First-principles data

crystal; symmetry; case; functional; remark; result; observed
PtYAs; P6̄m2, hexagonal; -; r²SCAN; -; "ρλ perpendicular to the c-axis 24.06 10⁻¹⁶ Ω m²; c-axis resistivity scaling figure of merit (ρ0λ) 14.80 10⁻¹⁶ Ω m²"; -
Y2Au2Zn; Cmmm; -; r²SCAN; without LO-TO splitting; top zone-centre optical mode 178 cm-1; -
TlLi₃; Fm3̄m, cubic; -0.5% biaxial strain in the (111) plane; PBEsol+SOC; -; "N(E) within ~0.2 eV of EF 0.390 states/eV per atom; Fermi velocity averaged over the Fermi surface 7.944 10⁵ m/s"; -
GaIn₃NAs₃; Amm2, orthorhombic; -; PET-OMat-S (machine-learned potential); -; lowest q = 0 optical phonon frequency ν_opt (minus sign if imaginary) -68.70 cm-1; -
Pd₅ZnV₂; I4/mmm, tetragonal; -; GGA-PBEsol; -; lowest q = 0 optical phonon frequency ν_opt (minus sign if imaginary) 81.80 cm-1; -
AuRb₃I₂; Immm, orthorhombic; -; LAK; doubtful; effective mass of electrons 0.76 m0; -
Al₂Ba₂O₅; I4̄2m, tetragonal; -; GGA-PBEsol; -; effective mass of electrons 0.53 m0; -
AlGa₂As₃; P3m1, trigonal; -; AK13; -; computed VBM–CBM gap 1.5 eV; -
ZnAgAu₂; P4/mmm, tetragonal; -; r²SCAN+D3(BJ)-ATM; -; formation energy per atom -0.2 eV/atom; -
LaTlSe2; R-3m; -; r²SCAN; -; static εr 21; -
Al5P4As; I-4; at 0.5 GPa; GGA-PBEsol; -; "lowest q = 0 optical phonon frequency ν_opt (minus sign if imaginary) 133.1 cm-1; average lattice thermal conductivity at room temperature 38.21 W/mK; κL (⊥ c, 300 K) 38.28 W/mK; c-axis phonon thermal conductivity κph at room temperature 38.07 W/mK; directionally averaged lattice thermal conductivity at room temperature without isotope scattering 38.21 W/mK"; -
AlIrRuHf; F4̄3m, cubic; -; DFT-LDA; -; "shear modulus (VRH average) 124.9 GPa; Young's modulus (Voigt–Reuss–Hill average) 320.1 GPa; second-order elastic constant C11 415.7 GPa; second-order elastic constant C12 158.6 GPa; second-order elastic constant C44 122.5 GPa; Poisson's ratio (Hill) 0.282"; -
Au2Bi2O2SSe; P4mm; -; rVV10; -; lowest q = 0 optical phonon frequency ν_opt (minus sign if imaginary) -113.9 cm-1; -
SnMgTeO₆; P312, trigonal; -; MACE-MPA-0 (machine-learned potential); without LO-TO splitting; top zone-centre optical mode 631 cm-1; -
WTa₂Ti; P4/mmm, tetragonal; -; DFT-LDA; without LO-TO splitting; top zone-centre optical mode 251 cm-1; -
InAg₈Au₂Sb; C2/m, monoclinic; at 5 GPa; r²SCAN+D3(BJ); -; average volume per atom 17 A^3/atom; -
Al₆Cu₂YLa; Amm2, orthorhombic; -; HSE; -; computed VBM–CBM gap 0.0 eV; -
Zn₃Cd₃S₄Se₂; P3m1, trigonal; -; GGA-PBEsol; -; effective mass of electrons 0.12 m0; -
ZrAgSe₂; P3̄m1, trigonal; -; HISS; -; Debye temperature from elastic constants 229.0 K; -
Sn₃NbS₈; P3̄m1, trigonal; -; rVV10; -; formation energy per atom -0.6 eV/atom; -
Ti3Mo3SnGe; R3; -; LDA+SOC; -; computed VBM–CBM gap 0.0 eV; -
Ag₃YGe; P4mm, tetragonal; -; r²SCAN+SOC; -; average volume per atom 20 A^3/atom; -
BiKO₂; C2/c, monoclinic; +2% biaxial strain in the (010) plane; GGA-PBEsol; -; "strain-induced change in total energy 4.463 meV per atom; mean in-plane stress (negative in compression) 1.879 GPa"; -
barium oxide (BaO); P6₃/m, hexagonal; -; r²SCAN; -; "crystal density 3.990 g/cc; ⟨dNN⟩ 2.567 Å; unit-cell parameter a 10.02 Å; unit cell dimension c 4.403 Å; minimum Ba–neighbor distance d_min 2.567 Å"; BaO (halite, Fm-3m): density 6.09 g/cm³ (calculated from molar volume)
BiSbOS₂; P4/nmm, tetragonal; -1.5% biaxial strain in the (001) plane; SevenNet-l3i5+D3(BJ) (machine-learned potential); -; lowest q = 0 optical phonon frequency ν_opt (minus sign if imaginary) 31.51 cm-1; -
In₂CaSi₂; P3̄m1, trigonal; -; HSE; doubtful: it includes the strain energy of another functional's geometry; formation energy per atom -0.2 eV/atom; -
Au2Cu; I4/mmm; -; r²SCAN; -; electrical resistivity at 300 K 4 μΩ cm; -
Pb₅SSe₃Te; I4mm, tetragonal; -; revTPSS; doubtful: it includes the strain energy of another functional's geometry; formation energy per atom -0.5 eV/atom; -
Hf2OS; P63/mmc; -; PBEsol+SOC; -; N(E) within ~0.2 eV of EF 0.363 states/eV per atom; -
BaCa2S3; P-3m1; -; PET-OMat-S (machine-learned potential); -; average volume per atom 27 A^3/atom; -
MgTa2O5; Cmcm; -; r²SCAN; -; N(E) within ~0.4 eV of EF 0.120 states/eV per atom; -
CaAuSi2; P63/mmc; -; SOGGA; -; computed VBM–CBM gap 0.0 eV; -